SiH3SiH2–H bond-breaking step Si2H6* → SiH3SiH2* + H* on Si-terminated t-WSi2(112) with 4.8 CH3 nm⁻² preadsorbed, slab cell with a surface area of 1.24 nm² by optB88-vdW//rev-vdW-DF2 (remark: the same calculation in rev-vdW-DF2 missed its lab check on clean surfaces' barriers; the layer rearranges into a higher form than its reference, and a lower one may exist) => Ea,rev (from separately adsorbed products) 0.52 eV
the reaction CH3CH2I* → CH2CH2I* + H* on Mo(110) precovered with 5.3 I per nm², 1.12 nm² cell by RPBE//rev-vdW-DF2 (remark: the layer rearranges into a higher form than its reference, and a lower one may exist; the barrier may be too high, as the path starts above the reactants' lowest state; the saddle is mainly another motion than the bond's breaking; further bonds break past the saddle) => Ea,rev (from separately adsorbed products) 0.23 eV
surface reaction Si3H8* → SiH3SiH2SiH2* + H* over NiSi(111) (Ni/Si termination) at an acac coverage of 1.9 per nm², 1.54 nm² cell, acac: acetylacetonate by optB88-vdW//rev-vdW-DF2 (remark: the same calculation in rev-vdW-DF2 missed its lab check on clean surfaces' barriers) => Ea,rev (from separately adsorbed products) 1.43 eV, energy of the activated complex relative to the reactant in the gas phase -0.28 eV
elementary step CH3CH2OH* + F* ⟶ CH3CH2O* + HF* on F-precovered Rh(111) at 9.9 F per nm², slab cell with a surface area of 1.01 nm² by r²SCAN+rVV10//rev-vdW-DF2 (remark: the same calculation in rev-vdW-DF2 missed its lab check on clean surfaces' barriers; an adsorbed state may be short-lived; the slab's lower magnetic state isn't used) => Ea,rev (from separately adsorbed products) 1.23 eV